DFT results

F-covered monoclinic HfO2(-111), 18.3 F atoms/nm², reaction Hf(OCH3)3* + F* + Si(CH3)3(OCH3)(g) → Hf(OCH3)4* + SiF(CH3)3(g) at a top Hf atom (originally bonded to already come out onto the surface, 6.3 Å from its site, and has 6 F), rebuilt surface geometry, in-plane cell area 1.31 nm²; ωB97M-V//r2SCAN+rVV10 (remark: not checked against measurements; includes a rearrangement of the surface; the surface has many rebuilt forms, and lower ones may exist; the surface is metastable, as it has a lower form); ΔE_uptake of the ligand -0.34 eV
HfF4(100), reaction Hf(py)* + pyridine(g) → Hf(py)2* (py = pyridine) at a top Hf atom (originally bonded to 6 F), 1.52 nm² cell; ωB97M-V//r2SCAN+rVV10 (remark: not checked against measurements; a state may be metastable); ΔE_uptake of the ligand -1.10 eV
amorphous GaF3, reaction Ga* + F* + SiCl4(g) → GaCl* + SiFCl3(g) at a top Ga atom (originally bonded to 5 F), 1.39 nm² cell; rev-vdW-DF2//r2SCAN+rVV10 (remark: not checked against measurements; one site of one small amorphous model); ΔE_uptake of the ligand -0.86 eV
α-AlF3 (01-12) surface with one additional AlF3 unit on it, reaction AlH* + F* + SiH4(g) → AlH2* + SiH3F(g) at the added Al atom (originally bonded to 5 F), 1.92 nm² surface cell; RPBE//r2SCAN+rVV10 (remark: not checked against measurements; a state may be metastable); ΔE_uptake of the ligand 0.90 eV